Simulation summary

Calculations on interstitial C at the asymmetric 35.4° grain boundary (1 -4 1)/(-11 -4 5) (Σ27) in fcc Ir (site ranked 2 of 148 from the most stable by a learned potential, 1.06 solute atoms per nm²) with PBEsol with spin–orbit coupling + Landauer transport (remark: the same calculation in r2SCAN missed its lab check on pure metals' clean boundaries) yield a specific resistance added to the clean boundary's of 0.029 fΩ m², a specific resistance of 0.678 fΩ m², a mean electron reflection probability (incident from the (1 -4 1) grain) of 56.9 %, a mean electron reflection probability (incident from the (-11 -4 5) grain) of 56.6 % and a Landauer conductance per area of 0.8362 ×10¹⁵ S/m².
With r2SCAN + Landauer transport, we obtain for the Cu_Ni substitutional defect at the (011) twin boundary of MnP-type NiSi (GB solute coverage = 3.01 atoms nm⁻²) (remark: this method missed its lab check on pure metals' clean boundaries; may not be converged) a specific resistance added to the clean boundary's of -0.1 fΩ m², a specific resistance of 1.74 fΩ m², a mean electron reflection probability of 49.5 % and a Landauer conductance per area of 0.2843 ×10¹⁵ S/m².
With PBEsol with spin–orbit coupling + Landauer transport, we obtain for Mo at the Σ5 (310)[001] symmetric tilt grain boundary in bcc W (substituting for W, 6.3 solute atoms per nm²) (remark: the same calculation in r2SCAN missed its lab check on pure metals' clean boundaries; may not be converged) a specific resistance added to the clean boundary's of -0.080 fΩ m², a specific resistance of 1.16 fΩ m², a mean electron reflection probability of 48.4 % and a Landauer conductance per area of 0.4162 ×10¹⁵ S/m².
With LAK + Landauer transport, we obtain for Ni substituting for Cu at the Σ5 (310)[001] symmetric tilt grain boundary in θ-CuAl2 (2.2 solute atoms per nm²) (remark: the same calculation in r2SCAN missed its lab check on pure metals' clean boundaries; may include another fault beside the boundary; may not be converged) a specific resistance added to the clean boundary's of 0.025 fΩ m², a specific resistance of 0.549 fΩ m², a mean electron reflection probability of 33.3 % and a Landauer conductance per area of 0.6063 ×10¹⁵ S/m².